* CsTaS3 in No. 186: r2SCAN+rVV10 mh* along the heaviest direction 1.32 mₑ, splitting between the top two valence bands at the VBM 0.62 eV, smallest splitting between the lowest and next conduction bands near the conduction band minimum 1.36 eV, minimum same-k energy spacing between the topmost valence band and the next near the valence band maximum 0.46 eV
* hexagonal Na3Sb: r2SCAN+rVV10 mh* along the heaviest direction 3.87 mₑ, splitting between the top two valence bands at the VBM 0.00 eV, smallest splitting between the lowest and next conduction bands near the conduction band minimum 1.49 eV, minimum energy spacing between the highest and second-highest valence bands near the band edge 0.00 eV, abs(Ec↑ − Ec↓) 0.00 eV, energy separation between the VBM and the opposite-spin valence band edge 0.00 eV